methylated amorphous SiO2 (a model of SiOCH), with 2.8 Si-CH3 and 1.4 OH per nm², reaction O-H* + HfCp(OMe)3 → O-Hf(OMe)3* + CpH (HfCp(OMe)3 = (cyclopentadienyl)trimethoxohafnium), 1.45 nm² cell / HSE06-D3(BJ)//r²SCAN+rVV10 (remark: r2SCAN+rVV10 missed its lab check on barriers; one patch of a glass that a learned potential made; the slab may have a lower form) / transition-state energy relative to the adsorbed state: 1.07 eV / transition-state energy relative to the separated reactants: -0.07 eV
amorphous Al2O3 slab terminated by 7.2 F per nm², reaction F* + SiMe3(NMe2) → NMe2* + SiMe3F (SiMe3(NMe2) = (dimethylamino)trimethylsilane), A = 1.11 nm² per cell / r²SCAN+rVV10 (remark: this method missed its lab check on barriers; one patch of a glass that a learned potential made; other bonds change too; the slab has a lower form) / transition-state energy relative to the adsorbed state: 1.89 eV / transition-state energy relative to the separated reactants: -0.02 eV